Simulation summary

Crystal, Case, Functional, Remark, Result
"loss of one H atom from adsorbed BHCl2 to the Ni(111) surface, leaving BCl2* and H*", -, r2SCAN+rVV10//rev-vdW-DF2, the same calculation in rev-vdW-DF2 missed its lab check, "ETS − EIS, with the adsorbed reactant as initial state 0.31 eV; Ea,app (from the gas-phase reactant) -1.61 eV"
OH-terminated amorphous HfO2 (6.7 nm⁻² initially) after OH-to-Cl exchange of 5.0 nm⁻², 1.20 nm² cell, RPBE//r2SCAN+rVV10, "a rebuilt layer, which a real surface needn't reach; one patch of a glass that a learned potential made", "E_vac(modified) − E_vac(unmodified), each relative to the potential deep in the slab 1.96 eV"